Task: estimate the PBEsol on r2SCAN+rVV10 geometries result for a (100)-oriented freestanding β-Ga₂O₃ (C2/m) film 6 cation layers thick (indexed on a 12.2 × 3.0 × 5.8 Å cell, 2×1 cell, bare, doped with 1 Sc for Ga per 35 Å² cell, dopants in the second cation layer) (remark: not checked against measurements).
Answer: solution energy (taking up bixbyite Sc2O3 and giving off β-Ga2O3) 0.267 eV per Sc and change in vacuum-level offset upon doping (face nearer the dopants minus far face) -0.17 eV

Q: What does LDA on r2SCAN+rVV10 geometries give for a free-standing (110) film of 6 cation layers cut from rutile (P42/mnm) TiO2 (2×1 cell, bare, doped with 2 Sc for Ti and 1 O vacancy per 38 Å² cell, dopants in the middle layers) (remark: not checked against measurements)?
A: The solution energy (taking up bixbyite Sc2O3 and giving off rutile TiO2) is 1.129 eV per Sc and the unsigned change in vacuum-level step relative to the undoped film is 0.11 eV.